Calculated properties

PBEsol (partly with r2SCAN force constants) + T-matrix and Boltzmann transport gives a palladium-on-carbon substitution ($\mathrm{Pd_{C}}$) in 3C-SiC (charge +2, no free-carrier scattering, 1e20 defects/cm³) (remark: the same calculation in r2SCAN missed its lab check on dopants that give free carriers; may not be converged in the phonon mesh; from a small supercell, whose images affect the defect strongly) a κ$_{L}$ (300 K, defect mass perturbation only) of 187 W m⁻¹ K⁻¹.